Simulation summary

Calculations on pyrite-type RhTe$_2$ with DFT-LDA yield a density of states within about 0.4 eV of the Fermi level of 0.636 states/eV per atom.
Calculations on K$_3$B$_2$TaNb$_2$O$_{12}$ in Amm2 with MACE-MPA-0 (machine-learned potential) yield a volume of 13.7 Å³ per atom.
With GGA-PBE, we obtain for ordered Hf$_{0.5}$Ti$_{0.5}$H$_2$ (11$\bar{2}$0) in R$\bar{3}$m (9.9 Å thick) a distance between the film's outermost nuclei of 8.454 Å and a shortest distance between two atoms of 1.814 Å.
With GGA-PBE, we obtain for Sn$_4$S$_3$O$_5$ in P1 a volume of 16.5 Å³ per atom.
Calculations on Cs$_3$CdPb$_2$F$_9$ in P$\bar{3}$m1 with r²SCAN yield a hole mass (harmonic mean over directions) of 1.202 m_e and an energy of mixing from CsPbF3 and CsCdF3 in the Pm-3m structure of -3.052 meV/atom.
With DFT-LDA, we obtain for NaLaO$_2$ in R$\bar{3}$m a volume of 15.3 Å³ per atom.
Calculations on Li$_2$HfO$_3$ (100) in C2/m (9.3 Å thick) with MACE-MPA-0 (machine-learned potential) yield a surface energy of 0.56 J/m².
Calculations on an isolated sheet of bulk Janus 3R-MoSSe (2L) with r2SCAN+D3(BJ) yield a cleavage energy of 0.51 J/m².
Calculations on ordered AlAs$_{0.75}$P$_{0.25}$ in P$\bar{4}$3m with RPBE yield a hole mass (harmonic mean over directions) of 0.257 m_e and an energy of mixing from AlAs and AlP in the F-43m structure of 5.982 meV/atom.
With PBE0@PBE, we obtain for BAlN2 in Pmn21 a calculated smallest direct gap of 6.675 eV.
Calculations on Ti$_3$VSi$_4$ in Pmmm with GGA-PBEsol yield a bulk modulus of 150 GPa.
Calculations on CoCu in P6$_3$/mmc with MEAM (force field) yield a bulk modulus of 197 GPa.
Calculations on neutral H at an interstitial site (H$_\text{i}$) in GeC$_7$ in P$\bar{4}$3m (64-atom supercell, Ge-rich conditions) with DFT-LDA (remark: doubtful: it includes the strain energy of another functional's geometry) yield a defect formation energy of 1.79 eV.
With PET-OMAD-S (machine-learned potential), we obtain for the (010) surface of TiSi in Cmmm (4.2 Å film) a surface energy of 1.25 J/m².
With DFT-LDA, we obtain for an isolated sheet of ordered PbI$_{1.75}$Br$_{0.25}$ an ionization potential of 6.45 eV.
With DFT-LDA, we obtain for a neutral missing As atom (v$_\text{As}$) (next to 1 Ga and 3 In) in ordered In$_{0.6}$Ga$_{0.4}$P$_{0.6}$As$_{0.4}$ in Cm (30 atoms per supercell, pure elements as reference) (remark: doubtful: it includes the strain energy of another functional's geometry) a defect formation energy of 2.23 eV.